formula, symmetry, case, theory, remark, result
InSbTe2, No. 160, at T = 300 K, r2SCAN+rVV10, -, κ_lat (a axis) 0.77 W m⁻¹ K⁻¹; lattice thermal conductivity along [010] 0.77 W m⁻¹ K⁻¹; c-axis lattice thermal conductivity 0.39 W m⁻¹ K⁻¹
W2MoSe6, No. 187, -, r²SCAN, signs depend on the cell's orientation, second-order non-linear optical coefficient d22 -13.5 pm/V
PtInF6, No. 2, at T = 300 K, r²SCAN, -, frequency at 50% cumulative lattice thermal conductivity 51 cm^-1; frequency at 90% cumulative lattice thermal conductivity 122 cm^-1
strontium nitride iodide (Sr2NI), No. 166, -, r2SCAN and r2SCAN+rVV10, -, largest ω_LO among the polar modes 422 cm^-1
CuBSeS, No. 24, n-type carriers, HSE06 with spin–orbit coupling, -, Seebeck coefficient S at T = 300 K and doping concentration 1e+18 cm⁻³ -435 μV/K; Seebeck coefficient S at T = 300 K and doping concentration 1e+19 cm⁻³ -250 μV/K; Seebeck coefficient S at T = 300 K and doping concentration 1e+20 cm⁻³ -107 μV/K; Seebeck coefficient S at T = 300 K and doping concentration 1e+21 cm⁻³ -29 μV/K
hexagonal perovskite barium nickelate, -, -, r2SCAN+U, without LO-TO splitting, top zone-centre optical mode 647 cm^-1
Hf2MoO6, No. 2, -, r2SCAN+U, -, mean force-constant self-term for Hf 362 N/m; mean force-constant self-term for Mo 400 N/m; mean force-constant self-term for O 226 N/m
BaAu2GeSe3S, No. 1, -, r2SCAN+rVV10, -, shortest Ge–S distance 2.25 Å; shortest Au–S distance 2.33 Å; shortest Ge–Se distance 2.38 Å; shortest Au–Se distance 2.44 Å; shortest Ba–S distance 3.32 Å
Ba2NdAlO5, P21, -, r²SCAN, signs depend on the cell's orientation, ionic Pockels tensor component r22^ion 5.03 pm/V; ionic Pockels tensor component r61^ion -1.37 pm/V; ionic Pockels tensor component r12^ion -1.30 pm/V; ionic Pockels tensor component r43^ion -1.03 pm/V; ionic Pockels tensor component r32^ion -0.88 pm/V; ionic Pockels tensor component r52^ion -0.86 pm/V
HfTi2Pd4As4, No. 6, -, r2SCAN with spin–orbit coupling, "The undoped crystal's own electrons and holes change the coefficient by 10 μV/K or more up to 10²⁰ per cm³ at 300 K, up to 10²¹ at 600 K and up to 10²¹ at 900 K, and the second set's often at heavier doping and lower temperature too. Those values, of which some even have their sign reversed, hang on the overlap, and on giving electrons and holes the same relaxation time. r2SCAN can close a real gap. HSE06 gives these bands no gap", undoped conductivity-to-relaxation-time ratio in the third most conductive principal direction at 300 K 7.1 ×10¹⁸ per Ω m s; undoped conductivity-to-relaxation-time ratio in the third most conductive principal direction at 600 K 8.9 ×10¹⁸ per Ω m s; undoped conductivity-to-relaxation-time ratio in the third most conductive principal direction at 900 K 10 ×10¹⁸ per Ω m s
Ba2YBiO6, C2/m, at 300 K, r²SCAN, -, lattice thermal conductivity (k_L) 1.7 W m⁻¹ K⁻¹; κ_lat without phonon-isotope scattering 1.7 W m⁻¹ K⁻¹; lattice thermal conductivity at a grain size of 100 nm 1.5 W m⁻¹ K⁻¹; lattice heat diffusivity 0.76 mm²/s; heat capacity at constant volume (C_v) 2.21 MJ/(m³ K); heat-capacity-weighted anharmonic phonon linewidth as a percentage of frequency 4.8
GdBiO4, No. 14, at T = 300 K, r²SCAN, -, frequency at 50% cumulative lattice thermal conductivity 46 cm^-1; frequency at 90% cumulative lattice thermal conductivity 142 cm^-1
Ag2ZnF5, Cc, -, r²SCAN, -, E above hull 39 meV/atom; cohesive energy per atom 3.18 eV per atom; mass density 5.75 g cm⁻³
Y3Ga5SiO14, No. 143, -, r²SCAN, without LO-TO splitting, top zone-centre optical mode 940 cm^-1
Mn5SiB2, No. 140, "Si 2p core-level photoemission, reference: silicon, in space group 227", r²SCAN, -, binding energy relative to the Fermi level 98.49 eV; BE shift -0.30 eV; initial-state contribution to the core-level shift -0.14 eV; screening contribution to ΔE_B -0.16 eV
Cu2Te2Se5, C2/m, holes, r2SCAN with spin–orbit coupling, "The undoped crystal's own electrons and holes change the coefficient by 10 μV/K or more up to 10²¹ per cm³ at 300 K, up to 10²¹ at 600 K and up to 10²¹ at 900 K, and the second set's often at heavier doping and lower temperature too. Those values hang on the overlap, and on giving electrons and holes the same relaxation time. r2SCAN can close a real gap", Seebeck coefficient S at T = 300 K and doping concentration 1e+18 cm⁻³ 19 μV/K; Seebeck coefficient S at T = 300 K and doping concentration 1e+19 cm⁻³ 20 μV/K; Seebeck coefficient S at T = 300 K and doping concentration 1e+20 cm⁻³ 33 μV/K; Seebeck coefficient S at T = 300 K and doping concentration 1e+21 cm⁻³ 35 μV/K
YPS, Pnma, -, r2SCAN with spin–orbit coupling, "The undoped crystal's own electrons and holes change the coefficient by 10 μV/K or more up to 10¹⁹ per cm³ at 600 K and up to 10²⁰ at 900 K, and the second set's often at heavier doping and lower temperature too. Those values, of which some even have their sign reversed, hang on the gap, and on giving electrons and holes the same relaxation time. r2SCAN usually makes a gap too narrow. HSE06 gives these bands a gap of 0.89 eV", intrinsic electrical conductivity in the a direction divided by the relaxation time at 300 K 0.00051 ×10¹⁸ per Ω m s; intrinsic electrical conductivity in the a direction divided by the relaxation time at 600 K 0.21 ×10¹⁸ per Ω m s; intrinsic electrical conductivity in the a direction divided by the relaxation time at 900 K 1.9 ×10¹⁸ per Ω m s; b-axis electrical conductivity per relaxation time σ/τ of the undoped material at 300 K 0.00016 ×10¹⁸ per Ω m s; b-axis electrical conductivity per relaxation time σ/τ of the undoped material at 600 K 0.061 ×10¹⁸ per Ω m s; b-axis electrical conductivity per relaxation time σ/τ of the undoped material at 900 K 0.55 ×10¹⁸ per Ω m s
CsFeMo2O8, No. 147, -, r2SCAN+U, -, √⟨u_c²⟩ of O at 298 K 0.166 Å; root-mean-square displacement of oxygen perpendicular to the c axis at 298 K 0.138 Å
Mn(H2PO4)2·4H2O, No. 2, -, r2SCAN+U+rVV10 and HSE06, -, clamped-ion dielectric permittivity ε(∞) 2.32; ionic part of the relative permittivity 3.12; optical index n 1.52; n_max − n_min 0.038; R (below E_g) 0.043; high-frequency polarizability α_∞ 17.3 Å³ per formula unit
Li2CaHfF8, I-4, holes, HSE06 with spin–orbit coupling, "The holes are so heavy that they may hop rather than move in bands, which the calculation assumes", Seebeck coefficient S at T = 900 K and doping concentration 1e+18 cm⁻³ 902 μV/K; Seebeck coefficient S at T = 900 K and doping concentration 1e+19 cm⁻³ 704 μV/K; Seebeck coefficient S at T = 900 K and doping concentration 1e+20 cm⁻³ 505 μV/K; Seebeck coefficient S at T = 900 K and doping concentration 1e+21 cm⁻³ 306 μV/K
indium(I) chloride (InCl), No. 63, -, r2SCAN with spin–orbit coupling, -, "intrinsic Seebeck coefficient along the a axis at 600 K -8 μV/K; intrinsic Seebeck coefficient along the a axis at 900 K -34 μV/K; thermopower S (undoped, b direction, 600 K) -880 μV/K; thermopower S (undoped, b direction, 900 K) -691 μV/K; S_c (undoped, 600 K) 263 μV/K; S_c (undoped, 900 K) 156 μV/K"
Nd3GaO6, No. 36, at T = 300 K, r²SCAN, -, median phonon MFP for thermal transport 65 nm; v_median of heat-carrying phonons 2.7 km/s; median phonon scattering time for heat-carrying modes 17 ps
Sr2DySbO6, P21/c, -, r²SCAN, -, average Sr vibrational frequency ω_av 130 cm^-1; average Dy vibrational frequency ω_av 153 cm^-1; average Sb vibrational frequency ω_av 250 cm^-1; average O vibrational frequency ω_av 403 cm^-1
Cd2P3I, No. 15, n-type carriers, r2SCAN with spin–orbit coupling, -, "max. power factor/τ (Seebeck magnitude ≥ 100 μV/K, T = 300 K) 4.5 ×10¹⁰ W/(m K² s); max. power factor/τ (Seebeck magnitude ≥ 100 μV/K, T = 600 K) 14 ×10¹⁰ W/(m K² s)"
Cs3FeS3, Cmce, -, r2SCAN+rVV10, has imaginary modes; without LO-TO splitting, top zone-centre optical mode 364 cm^-1
Sr2CoN2, No. 139, -, r²SCAN, -, shortest Co–N distance 1.77 Å; shortest Sr–N distance 2.63 Å
CuAuAl2O4, No. 187, -, r²SCAN, -, maximum Pockels coefficient r_max 0.02 pm/V; largest product of the cubed refractive index and the Pockels coefficient 0.36 pm/V; highest n³r normalized by the relative permittivity in the field direction 0.03 pm/V
LaCr(AsO4)2, No. 164, -, HSE, -, clamped-ion dielectric permittivity ε(∞) 3.39; optical index n 1.84; n_max − n_min 0.020; R (below E_g) 0.088; high-frequency polarizability α_∞ 17.7 Å³ per formula unit
1T-platinum diselenide, -, -, r2SCAN+rVV10, -, mean force-constant self-term for Pt 285 N/m; mean force-constant self-term for Se 157 N/m
Ag2CdGeS4, Pna21, -, r²SCAN, signs depend on the cell's orientation, second-order non-linear optical coefficient d33 -23.8 pm/V; second-order non-linear optical coefficient d31 9.72 pm/V; second-order non-linear optical coefficient d32 6.65 pm/V
scandium aluminate perovskite, -, -, r²SCAN, -, maximum phonon wavenumber 811 cm^-1; frequency of the uppermost LO branch as q → 0 811 cm^-1; phonon band center 435 cm^-1; Θ_D from the first moment of the phonon DOS 835 K; largest gap in the phonon spectrum 0 cm^-1; phonon zero-point energy E_ZP 80.9 meV/atom
bismuth disulfide (BiS2), No. 12, -, HSE06 with spin–orbit coupling, -, electrical conductivity per relaxation time σ/τ of the undoped material at 600 K 4.6e-05 ×10¹⁸ per Ω m s; electrical conductivity per relaxation time σ/τ of the undoped material at 900 K 0.0050 ×10¹⁸ per Ω m s